Calculated properties

crystal	symmetry	theory	remark	energy of mixing from Hf3TaSiGe and Hf3TaSiC in the Aem2 structure [meV/atom]
Hf6Ta2Si2GeC	C2	MS2	doubtful: it includes the strain energy of another functional's geometry	55.44